Computed values

r2SCAN-D4/SMD//B3LYP-D4 gives nucleophilic cleavage of the Si–Cl bond in Si(SiH₃)₃–Cl (a cluster model for Si following a halogen etch) by the F⁻ anion in aqueous media (extra explicit waters: 2, etchant: 1 M, mechanism: associative) (remark: this method missed its lab check; no saddle was found, so a constrained structure stands in for it) a relative free energy of TS2 at 25 °C (Si-Cl cleavage, separated reactants taken as zero) of 9.5 kJ mol⁻¹. rev-vdW-DF2//r2SCAN+rVV10 predicts that the reaction NiBr* + Cl* → Ni vacancy + NiClBr(g) at a top Ni atom (originally bonded to 5 Cl) on NiCl₂(101̄4) slab (surface unit cell of 1.44 nm²) (remark: not checked against measurements) has a desorption energy (E_des) of the etch product of 2.75 eV. harmonic transition-state theory on optB88-vdW//rev-vdW-DF2 predicts that F–P bond scission of PF* to F* + P* over Ru(0001) (remark: the same calculation in rev-vdW-DF2 missed its lab check on barriers) has a lg(k_fwd/s⁻¹) at 200 °C of 4.6, a lg(k_fwd/s⁻¹) at 300 °C of 6.1, a lg(k_fwd/s⁻¹) at 400 °C of 7.1 and a base-10 logarithm of the per-site reverse rate constant in s⁻¹ at 300 °C and unit coverages of 5.7. r2SCAN+rVV10 gives the reaction O-H* + Ru(PhEt)(Et-chd) → O-Ru(PhEt)(Et-chd·H)* (Ru(PhEt)(Et-chd) = (1-ethyl-1,4-cyclohexadiene)(ethylbenzene)ruthenium) on hydroxylated monoclinic ZrO₂(1̄11) with 4.5 bridging OH nm⁻² (1.33 nm² surface unit cell) (remark: not checked against measurements) a reaction energy from the separated reactants to the adsorbed products of -0.36 eV.